First-principles data

When Zn4SeS2Te (Amm2) is calculated with PBEsol, the ΔHf is -0.63 eV atom⁻¹.
When the Mg₄ZnS₅ (100) surface (No. 12) (thickness t = 5.3 Å) is calculated with HSE06@PBE, the theoretical band gap is 2.52 eV.
When Cl(Se) (site 2 of 6) in TaNbSSe₃ (No. 156) (1 out of 18) is calculated with vdW-DF-C09 (remark: doubtful), the D(E) averaged from about 0.4 eV below to about 0.4 eV above EF is 0.658 states/eV per atom.
We ran PET-MAD-S 1.6 (machine-learned potential) on the Hf₃Sb (0001) surface (No. 194) (thickness t = 10.3 Å) and found that its surface formation energy is 1.55 J/m^2.
When the (010) surface of Ti2CrN3 (Immm) (8.4 Å film) is calculated with PW91, the electron work function is 3.31 eV.
When Ni3Sn-type MoRh₃ is calculated with PET-OMAD-S (machine-learned potential), the ΔHf is -0.28 eV atom⁻¹.
We ran PBE on a (112̄0)-oriented film of tantalum mononitride (TaN) (approximately 7 Å thick, with W on the outermost Ta sites) and found that its electron work function is 4.78 eV.
When a 2D sheet of GeCrTe₃ is calculated with PBEsol, the ionization potential (IP) is 5.02 eV.